Simulation summary

| Formula | Symmetry | System | Method | Static frequency of the lowest-lying zone-centre optic mode at room temperature by SCPH with a machine-learning interatomic potential [1/cm] |
|---|---|---|---|---|
| Ca₃GeO | P6̄2c | temperature: 300 | PET-OMat, anharmonic (SCPH), static frequency at 300 K, on a structure that the potential relaxed and DFT didn't | 21 |
| LiSiBO₄ | I4̄ | temperature: 300 | PET-MAD, anharmonic (SCPH), static frequency at 300 K, on a structure that the potential relaxed and DFT didn't | 253 |
| LiYSe₂ | R3̄m | temperature: 300 | PET-OMAD, anharmonic (SCPH), static frequency at 300 K (on a structure that the potential relaxed and DFT didn't) | 123 |
| Tl₂CdSnTe₄ | I4̄2m | temperature: 300 | PET-OMAD, anharmonic (SCPH), static frequency at 300 K (on a structure that the potential relaxed and DFT didn't) | 26 |